First-principles data

manganese platinum nitride (Mn3PtN) (P-4m2), neutral Mn-site vacancy (V_Mn) (site 1 of 2), 40-atom host supercell by r2SCAN+rVV10 => density of states within about 0.4 eV of the Fermi level 0.418 states/eV per atom, spin polarisation near the Fermi level -0.64 %, net spin moment of the cell 5.25 μB, largest spin moment on one atom 3.493 μB
IrIn3 intermetallic (P4_2/mnm), Ge on the In site (Ge_In) (8-fold site), site fraction 1/24 by vdW-DF-C09 => density of states within about 0.4 eV of the Fermi level 0.352 states/eV per atom
ruthenium cobalt nickel silicide (RuCoNi2Si8) (I4/mmm), neutral Ru-on-Si antisite defect (Ru_Si) (site 1 of 2), 24-atom host supercell by r2SCAN => density of states within about 0.4 eV of the Fermi level 0.284 states/eV per atom
Zr2NiAl8 (P4/mmm) by PBEsol => density of states within about 0.4 eV of the Fermi level 0.393 states/eV per atom
Sr2Rh4AgSn3 intermetallic (P-4m2), neutral Ar at an interstitial site (Ar_i), 30-atom host supercell by TASK => density of states within about 0.4 eV of the Fermi level 0.412 states/eV per atom
Sc2Pt2Ga intermetallic (Immm) by vdW-DF3-opt2 => density of states within about 0.4 eV of the Fermi level 0.674 states/eV per atom
Y2NiZn intermetallic (Fm-3m) by vdW-DF2 => density of states within about 0.4 eV of the Fermi level 0.778 states/eV per atom, shear modulus (Hill average) 29.74 GPa, Young's modulus (Hill average) 77.56 GPa, elastic constant C11 111.8 GPa, elastic constant C12 43.14 GPa, elastic constant C44 27.01 GPa
ZrNb3V8 intermetallic (P3m1) by r2SCAN => density of states within about 0.4 eV of the Fermi level 1.181 states/eV per atom
La5AgSn2 intermetallic (I4/mmm) by OFR2 => density of states within about 0.4 eV of the Fermi level 1.098 states/eV per atom
TiO (Pm), S substituting for O (site 1 of 9), 1 in 18 by GFN1-xTB (tight binding) => density of states within about 0.4 eV of the Fermi level 1.686 states/eV per atom
GdPd2Ga3 intermetallic (P6/mmm) by SOGGA => density of states within about 0.4 eV of the Fermi level 0.433 states/eV per atom, spin polarisation near the Fermi level -14.47 %, largest spin moment on one atom 6.808 μB
Nb3Rh intermetallic (P4/mmm), neutral Nb-on-Rh antisite defect (Nb_Rh), 32-atom host supercell by r2SCAN => density of states within about 0.4 eV of the Fermi level 0.804 states/eV per atom
Mg6YTi intermetallic (P4/mmm), neutral Ti-on-Y antisite defect (Ti_Y), 32-atom host supercell by LDA => density of states within about 0.4 eV of the Fermi level 0.975 states/eV per atom, spin polarisation near the Fermi level 0.89 %, net spin moment of the cell 4.114 μB, largest spin moment on one atom 0.605 μB
rhodium copper selenide (RhCuSe4) (P2/m), Zn on the Cu site (Zn_Cu), site fraction 1/4 by PBEsol => density of states within about 0.4 eV of the Fermi level 0.326 states/eV per atom
MoTa3Si2C6 (P3m1), neutral C-site vacancy (V_C) (site 2 of 6), 48-atom host supercell by HSE06 => density of states within about 0.4 eV of the Fermi level 0.331 states/eV per atom
Ti2HfZr3GeSi2 (Amm2) by MS-B86bl => density of states within about 0.4 eV of the Fermi level 0.684 states/eV per atom
Ti2Ir2Co2ZnIn (P-4m2), Mg substituting for Zn, 1 in 4 by PBEsol => density of states within about 0.4 eV of the Fermi level 0.490 states/eV per atom, spin polarisation near the Fermi level 35.14 %, net spin moment of the cell 4.197 μB, largest spin moment on one atom 0.634 μB
iron silicide (Fe11Si5) (Pm-3m), vanadium on the Si site (site 1 of 3), 20% V doping by PBEsol => density of states within about 0.4 eV of the Fermi level 0.783 states/eV per atom, spin polarisation near the Fermi level 34.21 %, net spin moment of the cell 12.98 μB, largest spin moment on one atom 2.552 μB
ZrTiSe4 (P2/m), Ta substituting for Zr, 1 in 4 by r2SCAN+D3(BJ)-ATM => density of states within about 0.4 eV of the Fermi level 0.358 states/eV per atom
ZrHfMgSrSb4 (P-1) by AM05 (remark: doubtful) => density of states within about 0.4 eV of the Fermi level 0.322 states/eV per atom
VRh3 (Pm-3m), Zr substituting for V, 1 in 8 by vdW-DF-cx => density of states within about 0.4 eV of the Fermi level 0.753 states/eV per atom
lanthanum cobalt antimonide (La3Co3Sb) (P6_3/m), Bi on the Sb site (Bi_Sb), site fraction 1/4 by r2SCAN (remark: doubtful: the cells may differ in a second way, such as a distortion that only some of them made, so their differences needn't come from the stated change) => density of states within about 0.4 eV of the Fermi level 0.831 states/eV per atom, spin polarisation near the Fermi level -34.19 %, net spin moment of the cell 10.88 μB, largest spin moment on one atom 1.695 μB
titanium chromium carbide (Ti3CrC4) (R-3m), Ta on the Ti site (Ta_Ti) (site 2 of 2), site fraction 1/12 by PBEsol (remark: doubtful: the cells may differ in a second way, such as a distortion that only some of them made, so their differences needn't come from the stated change) => density of states within about 0.4 eV of the Fermi level 0.344 states/eV per atom, net spin moment of the cell 0.000 μB, largest spin moment on one atom 0.000 μB
silver lead oxide (Ag5Pb2O6) (P-31m), Cd on the Ag site (Cd_Ag) (3-fold site), site fraction 1/10 by LDA => density of states within about 0.4 eV of the Fermi level 0.156 states/eV per atom